DFT results

A Ga atom (bonded to 4 O; 2.95 Å from the defect) at interstitial H (charge -1; as H on metal; nearest metals Ga at 1.6 Å, Ga at 1.7 Å, Ga at 2.8 Å, Ga at 3.0 Å and Ga at 3.1 Å) in amorphous GaZnO_x (Ga/Zn = 5/1) was studied in DFT (r2SCAN) (remark: not checked against measurements; a learned potential made the glass; usually not the lowest form at this charge; without the cell's charged background, about 0.2 eV higher per unit of positive charge; with the core hole its sign may differ), where its Ga 1s binding energy shift without final-state effects, relative to the Ga average in the defect-free film equals 0.09 eV and its initial-state ΔBE(Ga 1s) vs. the same atom without the defect equals 0.03 eV.
Within DFT (r2SCAN), a Ga atom (neighbours O at 1.81, 1.87, 1.93, 2.03 and 2.05 Å; nearest metal Ga at 2.88 Å; 2.51 Å from the defect) at interstitial H (charge +1; as a hydroxyl; nearest metals Ga at 2.5 Å, Ga at 2.5 Å, Ga at 2.8 Å, Ga at 2.8 Å and In at 3.0 Å) in amorphous indium gallium zinc oxide with an atomic ratio of In:Ga:Zn = 1:4:1 (remark: not checked against measurements; a learned potential made the glass; without the cell's charged background, about 0.2 eV higher per unit of positive charge; with the core hole its sign may differ) is found to have a Ga 1s binding energy shift without final-state effects, relative to the Ga average in the defect-free film of -0.28 eV and an initial-state ΔBE(Ga 1s) vs. the same atom without the defect of 0.17 eV.